Computed values

1. gaseous Co(tmeda)(C4H14NSi2)2 (C4H14NSi2 has SMILES C[SiH](C)[N-][SiH](C)C), from the crystal with space group P21/c, 4 formula units per primitive cell: r2SCAN on an unrelaxed geometry taken from a crystal S = 1/2 − S = 3/2 energy difference 75 kJ/mol, S = 5/2 − S = 3/2 energy difference 366 kJ/mol